## MgCdTe$_2$ (R3m)
r²SCAN+rVV10 results
mean linear thermal expansion at 300 K: 4.9 ppm/K
mean linear thermal expansion from 300 to 1000 K: 5.3 ppm/K
fully quasi harmonic thermal expansion at 300 K: 5.0 ppm/K
mean Gruneisen parameter at 300 K: 0.50
thermal pressure at 300 K: 0.58 MPa/K
zero point swelling: 0.35 % of volume

## RhAs2 (P21/c)
r2SCAN results
highest polar longitudinal frequency: 298 cm-1

## ν-SmBO$_3$
r2SCAN results
electronic permittivity: 3.44
ionic permittivity: 8.21
refractive index: 1.85
birefringence: 0.127
reflectance below the gap: 0.090
electronic polarisability: 6.29 Å³ per formula unit

## delafossite CuCoO$_2$
r²SCAN+U results
highest phonon frequency: 766 cm-1
highest longitudinal phonon frequency at gamma: 766 cm-1
mean phonon frequency: 416 cm-1
Debye temperature of the mean phonon frequency: 797 K
widest phonon gap: 41 cm-1
zero point energy: 77.3 meV/atom